* TiWO4 [P2/m]: r2SCAN+U bulk/shear modulus ratio 2.42, v_l 7.12 km/s, transverse speed of sound 3.67 km/s, average acoustic velocity 4.11 km/s, Debye temperature θ_D 550 K, minimal lattice thermal conductivity (k_min) 1.6 W m⁻¹ K⁻¹
* tetragonal Fe2 Ga1 Mn1 [No. 123]: DFT (r2SCAN) ρ × λ (worst axis) 16.3 ×10⁻¹⁶ Ω m², spin polarization P of the electric current 13 %
* monoclinic P1 Pt1 S2 Y4 [No. 10]: DFT (r2SCAN) minimum yttrium–phosphorus bond distance d_min 2.80 Å, minimum yttrium–platinum bond distance d_min 2.81 Å, minimum yttrium–sulfur bond distance d_min 2.84 Å
* tetragonal Al6 La1 Rh1 [No. 123]: DFT (r2SCAN) La-5d N(E_F) per eV per La atom 0.37, La-4f N(E_F) per eV per La atom 0.091, Rh-4d N(E_F) per eV per Rh atom 0.23, Al-3p N(E_F) per eV per Al atom 0.22
* LaNi2In3 [P6/mmm]: DFT (r2SCAN) volume per atom 20.2 Å³/atom
* monoclinic Au1 Hg1 Rb1 Se2 [No. 13]: r2SCAN+rVV10 mean net atomic charge of Rb from Bader analysis 0.82 e, mean net atomic charge of Hg from Bader analysis 0.41 e, mean net atomic charge of Au from Bader analysis -0.10 e, mean net atomic charge of Se from Bader analysis -0.56 e
* Cs2HfBr4F2 [I4/mmm]: hybrid DFT (HSE06) calculated energy band gap 4.53 eV
* monoclinic Ga1 La2 Ni1 [No. 11]: DFT (r2SCAN) elastic stiffness constant C11 92.5 GPa, elastic stiffness constant C12 38.9 GPa, elastic stiffness constant C13 50.2 GPa, elastic stiffness constant C22 101 GPa, elastic stiffness constant C23 33.7 GPa, elastic stiffness constant C33 81.7 GPa